Calculated properties

Compound; Symmetry; System; Method; Remark; Result
trigonal Ta4Nb5; P-3m1; (10-10) surface plane, 4.0 Å thick layer; r2SCAN+SOC; -; density of states within about 0.2 eV of the Fermi level 1.497 states/eV per atom
tetragonal SrRhZn; P4/nmm; (100) surface plane, 9.0 Å thick layer; HSE06; doubtful; density of states within about 0.2 eV of the Fermi level 0.247 states/eV per atom
trigonal YScSe2; P-3m1; -; PBEsol; -; "density of states within about 0.2 eV of the Fermi level 0.680 states/eV per atom; mean Fermi velocity 3.687 10⁵ m/s; shear modulus (Hill average) 49.16 GPa; Young's modulus (Hill average) 124.1 GPa; elastic constant C11 129.0 GPa; elastic constant C12 48.26 GPa"
tetragonal La3AuZn2; P4/mmm; (110) surface plane, 10.5 Å thick layer; r2SCAN; -; density of states within about 0.2 eV of the Fermi level 0.808 states/eV per atom
rhombohedral IrO3; R-3c; (11-20) surface plane, 9.6 Å thick layer; r2SCAN; -; density of states within about 0.2 eV of the Fermi level 0.512 states/eV per atom
tetragonal CrAl8; I4/mmm; (001) surface plane, 3.9 Å thick layer; PBEsol; doubtful; "density of states within about 0.2 eV of the Fermi level 0.594 states/eV per atom; spin polarisation near the Fermi level -1.95 %"
rhombohedral Fe6ZrGe4; R-3m; (0001) surface plane, 19.7 Å thick layer; PBEsol; not the ground state; "density of states within about 0.2 eV of the Fermi level 0.988 states/eV per atom; spin polarisation near the Fermi level -27.52 %; largest spin moment on one atom 2.075 μB"
tetragonal Nb4Sn3; I4/mmm; (101) surface plane, 7.0 Å thick layer; r2SCAN; -; density of states within about 0.2 eV of the Fermi level 0.619 states/eV per atom
rock-salt ThC; Fm-3m; (001) surface plane, 13.2 Å thick layer; PBEsol+SOC; -; density of states within about 0.2 eV of the Fermi level 0.494 states/eV per atom
LaRhPdSbAs; P4/nmm; -; r2SCAN; -; density of states within about 0.2 eV of the Fermi level 0.405 states/eV per atom
tetragonal Mg4YPt2; P42/mnm; (001) surface plane, 11.1 Å thick layer; r2SCAN; doubtful; density of states within about 0.2 eV of the Fermi level 0.499 states/eV per atom
monoclinic Sc2Ta3C4; C2/m; (001) surface plane, 20.6 Å thick layer; HSE06; -; density of states within about 0.2 eV of the Fermi level 0.243 states/eV per atom
rhombohedral PdCu2Sn4; R-3m; (10-11) surface plane, 7.3 Å thick layer; LDA; -; density of states within about 0.2 eV of the Fermi level 0.409 states/eV per atom
Ti3PdAl2; -; film with its surfaces parallel to the (100) planes, t_film ≈ 10 Å, surface ∥ parent {110}_tet, Zn replacing the outermost Al; PBEsol; -; "density of states within about 0.2 eV of the Fermi level 1.064 states/eV per atom; spin polarisation near the Fermi level -7.92 %; largest spin moment on one atom 0.932 μB"
Cs2BiF6; Fm-3m; (111) surface, 5.4 Å film; PBEsol; doubtful: the average over energy may be far from the value at the Fermi level itself, and can even change the other way; density of states within about 0.2 eV of the Fermi level 0.544 states/eV per atom
BaPd2Al5; Immm; (100) surface, 10.4 Å film; r2SCAN+rVV10; -; density of states within about 0.2 eV of the Fermi level 0.542 states/eV per atom